Calculated properties

1. tetragonal AgAlGeSe4 in I-4, No. 82: r2SCAN+rVV10 volume 25 Å³ per atom
2. tetragonal TiIn7Ga8Sb16 in I-42m, No. 121: r2SCAN+rVV10 volume 31 Å³ per atom